With rev-vdW-DF2, we obtain for Nb3P (space group P4_2/n) a d_min(Nb-Nb) of 2.614 angstrom and a minimum Nb-P distance of 2.548 angstrom.
With r²SCAN, we obtain for the Σ5 (310)[001] symmetric tilt grain boundary in bcc Nb a smallest distance between two Nb atoms of 2.61 angstrom.
Calculations on niobium diphosphide (space group C2/m) with rev-vdW-DF2 yield a d_min(Nb-Nb) of 2.978 angstrom, a minimum Nb-P distance of 2.577 angstrom and a d_min(P-P) of 2.213 angstrom.
With rev-vdW-DF2, we obtain for Nb12O29 (space group C2/m) (remark: has imaginary modes; open d shells are described poorly without a U) a d_min(Nb-Nb) of 3.315 angstrom, a minimum Nb-O distance of 1.762 angstrom and a d_min(O-O) of 2.580 angstrom.